Computed values

When Ti4CrAlN2 (P-6m2) (+1% uniaxial strain along [0001]) is calculated with DFT (PBEsol), the lattice constant a is 2.929 Å, the lattice constant c is 13.55 Å, the density is 4.921 g/cm³, the mean distance to the nearest neighbour is 2.240 Å, the shortest distance from Cr to its first shell of neighbours is 2.732 Å and the longest distance from Cr to its first shell of neighbours is 2.929 Å.
We ran DFT (r2SCAN) on Pt8Ge3Si5 (Pm) ([100] axis strained uniaxially by -1%) and found that its lattice constant a is 5.607 Å, its lattice constant b is 7.326 Å, its lattice constant c is 6.057 Å, its density is 12.81 g/cm³, its mean distance to the nearest neighbour is 2.427 Å and its shortest distance from Ge to its first shell of neighbours is 2.493 Å.
We ran DFT (PBEsol) on MgCd3S2Se2 (Amm2) ((010) biaxial strain, ε = +2.4%) and found that its lattice constant a is 4.286 Å, its lattice constant b is 8.161 Å, its lattice constant c is 12.07 Å, its density is 4.592 g/cm³, its mean distance to the nearest neighbour is 2.542 Å and its shortest distance from Se to its first shell of neighbours is 2.605 Å.
We ran DFT (PBEsol) on La2AlInGeSi (Imm2) ([100] axis strained uniaxially by -0.75%) and found that its lattice constant a is 4.274 Å, its lattice constant b is 4.411 Å, its lattice constant c is 15.07 Å, its density is 6.083 g/cm³, its mean distance to the nearest neighbour is 2.724 Å and its shortest distance from Al to its first shell of neighbours is 2.429 Å.